Simulation summary

Li3CaMnN3 (R-3) was studied in r²SCAN, where its current spin polarization along the optimal direction equals 0.0 %, its largest altermagnetic band splitting equals 0.00 eV and its average altermagnetic (AM) splitting of opposite-spin bands equals 0.000 eV.